| compound | system | method | Zn 4s share of the orbital emptied by vertical ionization [%] | C 2p share of the orbital emptied by vertical ionization [%] | H 1s share of the orbital emptied by vertical ionization [%] | C 2s share of the orbital emptied by vertical ionization [%] | share of the orbital emptied by vertical ionization that lies outside the free atoms' occupied shells [%] | root-mean-square radius of the orbital emptied by vertical ionization [Å] |
|---|---|---|---|---|---|---|---|---|
| gaseous Zn(tBu) | name: (tert-butyl)zinc | ωB97M-V//ωB97X-D3(BJ) | 41 | 34 | 8 | 5 | 12 | 2.1 |